[r2SCAN+rVV10] free-standing 2H-WS2 monolayer with Cu at the S site: stable charge state at midgap Fermi level = 0.00 e
[HSE06] S_i (within the layer) in free-standing monolayer MoSSe (Janus 2H): stable charge state at midgap Fermi level = 0.00 e, most positive stable charge state = 1 e, q_min (stable charge states) = 0.00 e
[dielectric-dependent range-separated hybrid r2SCAN] Cl-on-Se substitutional defect in suspended monolayer 2H-WSe2 subjected to 2% equibiaxial tension: stable charge state at midgap Fermi level = 1 e, most positive stable charge state = 1 e, q_min (stable charge states) = 0.00 e
[dielectric-dependent range-separated hybrid r2SCAN] Zn on Ge's site in free-standing monolayer GeS (puckered) (remark: a charge is only barely stable): stable charge state at midgap Fermi level = 0.00 e, most positive stable charge state = 0.00 e, q_min (stable charge states) = -1 e
[dielectric-dependent range-separated hybrid r2SCAN] hafnium adatom on a free-standing trigonal-prismatic (2H) MoS2 monolayer (remark: a further charge may be stable): stable charge state at midgap Fermi level = 1 e, most positive stable charge state = 2 e, q_min (stable charge states) = -1 e
[HSE06] In_Ge substitutional impurity in free-standing monolayer GeSe with a puckered honeycomb lattice: stable charge state at midgap Fermi level = -1 e, most positive stable charge state = 1 e, q_min (stable charge states) = -1 e
[dielectric-dependent range-separated hybrid r2SCAN] freestanding 1T-SnS2 monolayer with one Ni adatom (remark: a charge is only barely stable): stable charge state at midgap Fermi level = 1 e, most positive stable charge state = 2 e, q_min (stable charge states) = -1 e
[dielectric-dependent range-separated hybrid r2SCAN] C substituting for Cl in an isolated β-ZrNCl monolayer (remark: a further charge may be stable): stable charge state at midgap Fermi level = 1 e, most positive stable charge state = 2 e, q_min (stable charge states) = -1 e
[dielectric-dependent range-separated hybrid r2SCAN] interstitial cobalt within the layer of free-standing single-layer 2H-MoSe2: stable charge state at midgap Fermi level = 0.00 e, most positive stable charge state = 1 e, q_min (stable charge states) = -1 e
[r2SCAN+rVV10] Au_ads on the S surface of free-standing monolayer 2H-WSSe (Janus): stable charge state at midgap Fermi level = 0.00 e
[r2SCAN+rVV10] freestanding 1T-PtSe2 monolayer with one O adatom: stable charge state at midgap Fermi level = 0.00 e
[dielectric-dependent range-separated hybrid r2SCAN] I_P substitutional impurity in free-standing 2D black phosphorus (phosphorene): stable charge state at midgap Fermi level = 0.00 e, most positive stable charge state = 0.00 e, q_min (stable charge states) = -1 e